scalar-relativistic LDA predicts that the nitrogen–barium neutral-atom pair in isolation (lowest-energy state found, zero impact parameter, as a function of c.m. collision energy) (remark: not checked against measurements) has a classical turning point at 1 eV of 1.476 angstrom, a classical turning point at 3 eV of 1.419 angstrom, a classical turning point at 10 eV of 1.297 angstrom, a classical turning point at 30 eV of 1.131 angstrom, a classical turning point at 100 eV of 0.907 angstrom and a classical turning point at 300 eV of 0.676 angstrom. scalar-relativistic Hartree-Fock predicts that the carbon–niobium neutral-atom pair in isolation (lowest-energy state found, zero impact parameter, as a function of c.m. collision energy) (remark: not checked against measurements) has a classical turning point at 1000 eV of 0.3995 angstrom and a classical turning point at 3000 eV of 0.2544 angstrom. scalar-relativistic MP2 gives the fluorine–rhodium neutral-atom pair in isolation (lowest-energy state found, zero impact parameter, as a function of c.m. collision energy) (remark: not checked against measurements) a classical turning point at 1 eV of 1.430 angstrom, a classical turning point at 3 eV of 1.376 angstrom, a classical turning point at 10 eV of 1.255 angstrom, a classical turning point at 30 eV of 1.089 angstrom, a classical turning point at 100 eV of 0.863 angstrom and a classical turning point at 300 eV of 0.660 angstrom. scalar-relativistic ωB97M-V gives the beryllium–lead neutral-atom pair in isolation (lowest-energy state found, zero impact parameter, as a function of c.m. collision energy) (remark: not checked against measurements; lacks spin-orbit coupling, which matters here) a classical turning point at 1 eV of 1.843 angstrom, a classical turning point at 3 eV of 1.685 angstrom, a classical turning point at 10 eV of 1.426 angstrom, a classical turning point at 30 eV of 1.140 angstrom and a classical turning point at 100 eV of 0.850 angstrom. scalar-relativistic PBE0 predicts that the potassium–copper neutral-atom pair in isolation (lowest-energy state found, zero impact parameter, as a function of c.m. collision energy) (remark: not checked against measurements) has a classical turning point at 1 eV of 1.879 angstrom, a classical turning point at 3 eV of 1.697 angstrom, a classical turning point at 10 eV of 1.440 angstrom, a classical turning point at 30 eV of 1.197 angstrom, a classical turning point at 100 eV of 0.925 angstrom and a classical turning point at 300 eV of 0.704 angstrom. scalar-relativistic r2SCAN gives the molybdenum–indium neutral-atom pair in isolation (lowest-energy state found, zero impact parameter, as a function of c.m. collision energy) (remark: not checked against measurements) a classical turning point at 1000 eV of 0.700 angstrom and a classical turning point at 3000 eV of 0.498 angstrom. scalar-relativistic ωB97M-V gives the vanadium–copper neutral-atom pair in isolation (lowest-energy state found, zero impact parameter, as a function of c.m. collision energy) (remark: not checked against measurements) a classical turning point at 1000 eV of 0.518 angstrom and a classical turning point at 3000 eV of 0.3594 angstrom. scalar-relativistic r2SCAN gives the osmium–lead neutral-atom pair in isolation (lowest-energy state found, zero impact parameter, as a function of c.m. collision energy) (remark: not checked against measurements) a classical turning point at 300 eV of 1.042 angstrom, a classical turning point at 1000 eV of 0.792 angstrom and a classical turning point at 3000 eV of 0.596 angstrom.